- Cd4SnSe5 (I4/mmm), (110) surface, 11.4 Å film: r2SCAN meta-GGA average nearest-neighbor distance ⟨d_NN⟩ 2.772 angstrom, z_max − z_min of the slab's atomic positions 8.961 angstrom, separation of the closest pair of atoms 2.749 angstrom